DFT results

With scalar-relativistic CCSD(T), we obtain for the B + Ge system (two neutral atoms in free space) (most stable electronic state found, E = 0 for the dissociated atoms) (remark: not checked against measurements) an interaction energy (0.8 Å apart) of 70.89 eV, an interaction energy (0.9 Å apart) of 45.40 eV, an interaction energy (1 Å apart) of 29.40 eV, an interaction energy (1.1 Å apart) of 18.87 eV, an interaction energy (1.2 Å apart) of 11.33 eV and an interaction energy (1.3 Å apart) of 6.245 eV.

With HSE06 on r2SCAN geometries, we obtain for a Zn atom (bonded to 3 O; 3.29 Å from the defect) at an O vacancy holding two H (charge +2; as one H on metal and a hydroxyl; the missing O was bonded to 2 In and 2 Zn; nearest metals Zn at 2.0 Å, In at 2.1 Å, In at 2.6 Å, Zn at 3.0 Å and Zn at 3.0 Å) in amorphous In-Zn oxide (In:Zn = 1:2) (remark: such values missed their lab check; a learned potential made the glass) a quadrupole coupling C_Q of ⁶⁷Zn of 53.7 MHz.

Calculations on a surface As atom (bonded to 3 Ga, and to In of the adsorbate; 0.2 Å below the adsorbate-free surface's top heavy atom) beside reacted InMe3 (split into C2H6In (on As) and CH3 (on Ga)) on bare, unpassivated (110) GaAs (surface concentration Γ = 0.74 nm⁻²) with PBEsol ΔSCF on r2SCAN+rVV10 geometries (remark: its lab check passed, but had no case like this; its calibration, in a metal, may not carry over; other products may be lower) yield a core-level As 3d5/2 binding energy (from the vacuum level of the adsorbate-free surface, calibrated to one measured line) of 45.85 eV.

With PBE0-D3(BJ)//ωB97X-D3(BJ), we obtain for gaseous CrCl4⁺ (doublet, cation of: chromium tetrachloride) an electronic energy of the quartet relative to the doublet of 0.64 eV.